Task: estimate the r2SCAN meta-GGA result for Ti5PdS10 (P-1).
Answer: Pd 4d PDOS at EF (states/eV/Pd atom) 0.45, Ti 3d PDOS at EF (states/eV/Ti atom) 0.31 and S 3p PDOS at EF (states/eV/S atom) 0.080

Q: What does r2SCAN meta-GGA give for Al2Au4AgY (R-3m)?
A: The Y 4d PDOS at EF (states/eV/Y atom) is 0.63, the Ag 4d PDOS at EF (states/eV/Ag atom) is 0.049, the Au 5d PDOS at EF (states/eV/Au atom) is 0.080 and the Al 3p PDOS at EF (states/eV/Al atom) is 0.44.